First-principles data

According to r2SCAN + SOC, Zr₂Co₃Cu₄ (Fmmm) has a magnetic anisotropy constant of 0.076 MJ/m³, a magnetic anisotropy energy of 0.019 meV per magnetic atom, a magnetic anisotropy field of 0.55 T, a magnetic hardness parameter of 0.88 and a bound on the energy product of 24 kJ/m³. According to r2SCAN + SOC, LaFe2Al5 (Immm) has a magnetic anisotropy constant of 0.17 MJ/m³ and a magnetic anisotropy energy of 0.076 meV per magnetic atom.